According to DFT (LDA), IrCo2Cu2Al10 (P4mm, No. 99) has a DOS within ~0.4 eV of E_F of 0.447 states/eV per atom.
At the SevenNet-l3i5 (machine-learned potential) level, In2Ga3AlAs6 (P3m1, No. 156) shows a V/N of 25.7 Å3/atom.
At the DFT-PBEsol level, H2Mg2SiO5 (Imm2, No. 44) (under biaxial strain of +2% in the (001) plane) shows a strain energy per atom of 3.777 meV atom⁻¹ and a mean biaxial stress (tension positive) of 2.775 GPa.
According to HSE06@PBE, cubic perovskite KMgF3 (uniaxial [110] strain of -1.5%) has a calculated bandgap of 9.58 eV.
According to PBE+D3(BJ), Sb2Se3 (Pnma, No. 62) (+3% strain along [010], no Poisson relaxation) has an average nearest-neighbour interatomic distance of 2.692 angstrom, a shortest center-to-vertex distance in the Se coordination polyhedron of 2.634 angstrom and a first-shell Se bond distance (max.) of 2.815 angstrom.
At the PBEsol+D3 level, InGaAs2 (P3m1, No. 156) shows a V/N of 25.4 Å3/atom.
At the DFT-r2SCAN level, SnSiGe2 (R3m, No. 160) shows a DOS within ~0.2 eV of E_F of 0.022 states/eV per atom.
At the rev-vdW-DF2 level, CdZnTe2 (P3m1, No. 156) (uniaxial [11-20] strain of -3%) shows a V/N of 32.4 Å3/atom.